clean TiN(100) surface, reaction [C4H9S]* + MoO2(acac)2 → acac* + [C4H9S]MoO2(acac) (MoO2(acac)2 = bis(acetylacetonato)dioxomolybdenum) at a full inhibitor layer of butanethiol (bound by BuSH → C4H9S* + ½ H2; 5.6 per nm²), less one molecule per cell,, 1.78 nm² supercell
functional: rev-vdW-DF2//r2SCAN+rVV10
remark: not checked against measurements; a higher saddle may lie on the way; a structure isn't fully relaxed; from a constrained structure, not a true saddle; its electronic state is in doubt; the reference layer relaxed to a lower form
activation barrier from the adsorbed state: 3.67 eV